First-principles data

r2SCAN+rVV10 gives H2 adsorbed on methyl-modified amorphous SiO$_{2}$ (SiOCH surrogate, 2.8 Si-CH$_{3}$ and 1.4 OH groups/nm²) with O-H* converted to O-WF$_{5}$* by WF$_{6}$ through HF elimination (slab cell with a surface area of 1.45 nm²) (remark: not checked against measurements; one patch of a glass that a learned potential made; the slab may have a lower form) a molecular adsorption energy (negative if bound) of -0.08 eV.
rev-vdW-DF2//r2SCAN+rVV10 gives tricarbonyl(trimethylenemethane)ruthenium adsorbed on a full inhibitor layer of acetylacetone (enol) (bound by Hacac + OH* → C5H7O2* + H2O; 3.1 per nm²), less one molecule per cell, on amorphous Ta2O5 with 4.7 OH per nm² (1.27 nm² cell) (remark: not checked against measurements; one patch of a glass that a learned potential made; the slab has a lower form) a molecular adsorption energy (negative if bound) of -0.78 eV.
rev-vdW-DF2//r2SCAN+rVV10 gives Mo(CO)6 adsorbed on a full inhibitor layer of ethanol (bound by EtOH → C2H5O* + ½ H2; 5.9 per nm²), less one molecule per cell, on bare Mo(110) (1.54 nm² cell) (remark: not checked against measurements; the adsorbed molecule has taken so much charge that it has all but reacted; the inhibitors move aside, over an unknown barrier; the reference layer relaxed to a lower form) a molecular adsorption energy (negative if bound) of -2.96 eV.
rev-vdW-DF2//r2SCAN+rVV10 predicts that Mo(CO)6 adsorbed on a full inhibitor layer of benzenethiol (bound by PhSH + NH2* → C6H5S* + NH3; 3.4 per nm²) on amorphous Si3N4 with 4.3 NH2 and 4.3 NH per nm² (1.16 nm² cell) (remark: not checked against measurements; one patch of a glass that a learned potential made; the slab has a lower form) has a molecular adsorption energy (negative if bound) of -0.37 eV.
r2SCAN+rVV10 gives MoO2Cl2 adsorbed on a full inhibitor layer of bis(dimethylamino)dimethylsilane (bound by SiMe2(NMe2)2 + 2 H* → SiC4H13N* + C2H7N; 2.0 per nm²), less one molecule per cell, on amorphous WO$_{3}$ slab with a surface OH density of 4.1 per nm², modeling the native oxide on tungsten (slab cell with a surface area of 1.46 nm²) (remark: not checked against measurements; one patch of a glass that a learned potential made) a molecular adsorption energy (negative if bound) of -1.43 eV.
rev-vdW-DF2//r2SCAN+rVV10 predicts that CF3C2H4SH adsorbed on clean W(110) surface (slab cell with a surface area of 1.13 nm²) (remark: this method missed its lab check on desorption) has a molecular adsorption energy (negative if bound) of -1.72 eV.
RPBE//r2SCAN+rVV10 gives CF3COOH adsorbed on clean TiN(100) (slab cell with a surface area of 1.16 nm²) (remark: not checked against measurements) a molecular adsorption energy (negative if bound) of -0.27 eV.
rev-vdW-DF2//r2SCAN+rVV10 gives trimethylindium adsorbed on non-crystalline HfO$_{2}$ with 6.7 surface OH groups per square nanometer (slab cell with a surface area of 1.19 nm²) (remark: not checked against measurements; one patch of a glass that a learned potential made) a molecular adsorption energy (negative if bound) of -0.95 eV.
rev-vdW-DF2//r2SCAN+rVV10 gives HfCl4 adsorbed on a full inhibitor layer of (dimethylamino)trimethylsilane (bound by SiMe3(NMe2) → SiC3H9* + C2H6N*; 1.3 per nm²), less one molecule per cell, on clean (001) surface of C54-TiSi$_{2}$ (slab cell with a surface area of 1.57 nm²) (remark: not checked against measurements; its electronic state is in doubt; the slab has a lower form) a molecular adsorption energy (negative if bound) of -3.59 eV.
r2SCAN+rVV10 gives MoOF4 adsorbed on bare Co(0001) (0.84 nm² cell) (remark: the adsorbed molecule has a nearly broken bond) a molecular adsorption energy (negative if bound) of -1.82 eV.
optB88-vdW//r2SCAN+rVV10 predicts that MoCl5 adsorbed on a full inhibitor layer of acetylacetone (enol) (bound by Hacac + OH* → C5H7O2* + H2O; 2.0 per nm²) on non-crystalline TiO$_{2}$ with 4.1 surface OH groups per square nanometer (slab cell with a surface area of 1.46 nm²) (remark: not checked against measurements; includes a rearrangement of the surface; one patch of a glass that a learned potential made) has a molecular adsorption energy (negative if bound) of -1.10 eV.
rev-vdW-DF2//r2SCAN+rVV10 predicts that tricarbonyl(trimethylenemethane)ruthenium adsorbed on a full inhibitor layer of pivalic acid (bound by tBuCOOH → C5H9O2* + ½ H2; 3.8 per nm²), less one molecule per cell, on clean Ru(0001) surface (slab cell with a surface area of 1.57 nm²) (remark: not checked against measurements; it binds more strongly between the inhibitors) has a molecular adsorption energy (negative if bound) of -0.43 eV.
optB88-vdW//r2SCAN+rVV10 predicts that bis(ethylcyclopentadienyl)ruthenium adsorbed on a full inhibitor layer of methanethiol (bound by MeSH → CH3S* + ½ H2; 6.1 per nm²), less one molecule per cell, on clean Cu(111) surface (slab cell with a surface area of 1.48 nm²) (remark: not checked against measurements; the inhibitors move aside, over an unknown barrier) has a molecular adsorption energy (negative if bound) of -0.99 eV.
HSE06-D3(BJ)//r2SCAN+rVV10 gives BCl3 adsorbed on Si$_{0.5}$Ge$_{0.5}$(100)-p(2×2) (bare surface, buckled dimers) (slab cell with a surface area of 1.22 nm²) (remark: not checked against measurements; one random arrangement of the alloy) a molecular adsorption energy (negative if bound) of -0.57 eV.
HSE06-D3(BJ)//r2SCAN+rVV10 gives bis(ethylcyclopentadienyl)ruthenium adsorbed on a full inhibitor layer of acetylacetone (enol) (bound by Hacac + OH* → C5H7O2* + H2O; 3.0 per nm²) on monoclinic ZrO$_{2}$(-111), hydroxylated (4.5 bridging OH per nm²) (slab cell with a surface area of 1.33 nm²) (remark: not checked against measurements) a molecular adsorption energy (negative if bound) of -0.70 eV.
rev-vdW-DF2//r2SCAN+rVV10 predicts that RuO4 adsorbed on bare Pt(111) (1.07 nm² cell) (remark: this method missed its lab check on desorption; a structure isn't fully relaxed; its electronic state is in doubt) has a molecular adsorption energy (negative if bound) of -1.77 eV.
rev-vdW-DF2//r2SCAN+rVV10 gives tricarbonyl(cycloheptatriene)molybdenum adsorbed on a full inhibitor layer of butylphosphonic acid (bound by BuPO3H2 + OH* → PC4H10O3* + H2O; 5.4 per nm²) on non-crystalline Al$_{2}$O$_{3}$ with 7.2 surface OH groups per square nanometer (slab cell with a surface area of 1.11 nm²) (remark: not checked against measurements; one patch of a glass that a learned potential made; the reference layer relaxed to a lower form; the slab has a lower form) a molecular adsorption energy (negative if bound) of -0.65 eV.